Calculated properties

Formula; Case; Functional; Remark; Principal ¹¹⁹Sn hyperfine value (smallest in size) [MHz]; Principal ¹¹⁹Sn hyperfine value (middle in size) [MHz]; Principal ¹¹⁹Sn hyperfine value (largest in size) [MHz]
tetragonal rutile SnO₂; Y dopant on a Sn site, charge 0, spin 1/2, about Cs symmetry, nucleus: Sn with 6 O at 2.06 to 2.08 Å, 3.63 Å from the atom with the most spin; HSE06; the isotropic part lacks core polarization; 12.3; 13.6; 13.9
m-HfO₂; S dopant on an O site next to a Sn dopant on a Hf site, charge -1, spin 1/2, on the O site with 3 Hf at a mean 2.08 Å, about C1 symmetry, nucleus: Sn with 4 O at 2.04 to 2.27 Å and 1 S at 2.38 Å, part of the defect and with the most spin; HSE06; "this charge is never the stable one; the isotropic part lacks core polarization"; -21575; -21609; -21804